Calculated properties

Formula & Symmetry & Theory & Lowest q = 0 optical phonon frequency ν$_{opt}$ (minus sign if imaginary) [1/cm] \\
\hline
CoNi2InSb & P-6m2 & PBEsol & 86.18 \\
Cd$_{3}$HgSeTe$_{3}$ & P3m1, no. 156 & Stillinger-Weber (force field) & 32.91 \\
Ti2WMoCo8 & P3m1 & SevenNet-l3i5 (machine-learned potential) & 13.33 \\
Pd4SnSb & P4mm & SevenNet-l3i5 (machine-learned potential) & 40.47 \\